DFT results

Al2 Ir2 Li2 Nb1 Ta1 in P-4m2, #115 by DFT-r2SCAN → Ir-site Vzz 0.78 ×10²¹ V/m², electric field gradient asymmetry η at the iridium nucleus 1, Ir NQCC (absolute value) 15.3 MHz
Ga8 Ir2 Rh1 in C2/m, #12 by DFT-r2SCAN → Ir-site Vzz 16.1 ×10²¹ V/m², electric field gradient asymmetry η at the iridium nucleus 0.53, Ir NQCC (absolute value) 317 MHz, highest ν_NQR(Ir) 166 MHz
Ti2PdPt in P4/mmm by DFT-r2SCAN → Pt-site Vzz -4.55 ×10²¹ V/m², electric field gradient asymmetry η at the platinum nucleus 0.00
Ba3Pt2Sb4 in C2/m by r2SCAN+rVV10 → Pt-site Vzz -14.2 ×10²¹ V/m², electric field gradient asymmetry η at the platinum nucleus 0.81
Ca1 Hf1 Ir2 in P4/mmm, #123 by DFT-r2SCAN → Ir-site Vzz 10.6 ×10²¹ V/m², electric field gradient asymmetry η at the iridium nucleus 0.00, Ir NQCC (absolute value) 209 MHz, highest ν_NQR(Ir) 105 MHz
Ca3AuSn3 in C2/m by DFT-r2SCAN → Au-site Vzz 17.8 ×10²¹ V/m², electric field gradient asymmetry η at the gold nucleus 0.21, Au NQCC (absolute value) 235 MHz, highest ν_NQR(Au) 118 MHz
Bi1 Cu1 F6 in Fm-3m, #225 by r2SCAN+U → Cu-site Vzz 0.054 ×10²¹ V/m², Cu NQCC (absolute value) 0.287 MHz, highest ν_NQR(Cu) 0.144 MHz, F-site Vzz 17.2 ×10²¹ V/m²
O5 Os1 Rb3 in Cmcm, #63 by DFT-r2SCAN → Os-site Vzz -53.7 ×10²¹ V/m², electric field gradient asymmetry η at the osmium nucleus 0.58, Os NQCC (absolute value) 1116 MHz, highest ν_NQR(Os) 588 MHz